Calculated properties

Calculations on bismuth occupying the silicon site at a fault with the (4,1) stacking sequence on the (0001) plane of SiC in P6_3mc (4H polytype, Zhdanov symbol read towards the Si-terminated face, charge state q = +1) with r²SCAN (VASP) yield a Bader charge of Bi (on the site nearest the fault plane) of 1.3 e, a shortest Bi-C distance (on the site nearest the fault plane) of 2.136 Å, a displacement of Bi off its site (on the site nearest the fault plane) of 0.00 Å, a Bader charge of Bi (far from the fault) of 1.3 e, a shortest Bi-C distance (far from the fault) of 2.138 Å and a displacement of Bi off its site (far from the fault) of 0.00 Å. With ωB97M-V//ωB97X-D3(BJ), we obtain for gaseous Mo(OAc)2⁻ (sextet, anion of: bis(acetato)molybdenum) (remark: a ground state's spin is unsure) an electronic energy of the quartet relative to the sextet of -0.11 eV.